| Compound | Symmetry | System | Method | Result |
|---|---|---|---|---|
| Cd2AsI | P3m1 | - | PBE+D3(BJ) | compression modulus 28 GPa |
| WMo<sub>2</sub> | P-3m1 | -1% (0001) biaxial strain | EAM (force field) | energy difference ΔE with respect to the unstrained lattice 4.881 meV per atom; ⟨σ<sub>∥</sub>⟩ (tension positive) -4.951 GPa |
| Sr<sub>2</sub>Cd<sub>4</sub>TlIn | R-3m | - | PET-OMAD-S (machine-learned potential) | elastic modulus C<sub>44</sub> 7.86 GPa; Poisson's ratio (Hill) 0.384; speed of sound (longitudinal, polycrystalline) 2.519 km s⁻¹; isotropic aggregate V<sub>S</sub> 1.092 km s⁻¹; Debye temperature (elastic) 124.4 K |
| ordered Ga<sub>0.5</sub>Al<sub>0.5</sub>N | Cm | - | PET-OMAD-S (machine-learned potential) | enthalpy of formation -1.05 eV atom⁻¹ |